* Cd2SeTe (space group P-4m2, no. 115): DFT-PBEsol shear modulus (Hill average) 14.70 GPa, Young's modulus (Hill average) 39.88 GPa, energy of mixing from CdTe and CdSe in the F-43m structure 13.55 meV/atom, Poisson's ratio (Hill average) 0.356, longitudinal speed of sound in a polycrystal 3.388 km/s, transverse speed of sound in a polycrystal 1.600 km/s
* CaCdZnSb2 (space group P3m1), (11-20) surface, 9.1 Å film: DFT-PBEsol surface energy 0.52 J/m²
* CIn2Te(11-20) (space group R3m, no. 160), t_film = 6.0 Å: DFT-PBE electron affinity 4.35 eV
* corundum-type In2O3(0001) (space group R-3c, no. 167), t_film = 7.4 Å: DFT-PBE surface energy 0.98 J/m²